Computed values

compound & space group & method & remark & mh* (harmonic average over directions) [m0] \\
\hline
Li2PdP2O7 & Imma & DFT-PBE & doubtful & 1.363 \\